{"compound": "Al₂Pt₃PdY₂", "space_group": "P3m1, No. 156", "method": "r2SCAN", "closest Pt–Al contact distance [Å]": 2.57, "closest Pd–Al contact distance [Å]": 2.63, "closest Y–Pt contact distance [Å]": 2.92}
{"compound": "Al₂ZnZr₃", "space_group": "P4/mmm, No. 123", "method": "r2SCAN", "number of electrons in occupied 4d states per Zr atom": 3.3, "mean energy of the filled zirconium 4d states measured from the Fermi level [eV]": -1.76, "number of electrons in occupied 3d states per Zn atom": 9.9, "mean energy of the filled zinc 3d states measured from the Fermi level [eV]": -7.28, "number of electrons in occupied 3p states per Al atom": 2.2, "mean energy of the filled aluminum 3p states measured from the Fermi level [eV]": -2.73}
{"compound": "MgHfS₃O₁₂", "space_group": "R3c, No. 161", "method": "r2SCAN with spin–orbit coupling", "r2SCAN E_g w/ SOC [eV]": 5.40}
{"compound": "InAu₂Ba₃", "space_group": "P4/mmm, No. 123", "method": "r2SCAN", "worst-axis ρ_0λ [×10⁻¹⁶ Ω m²]": 31.3}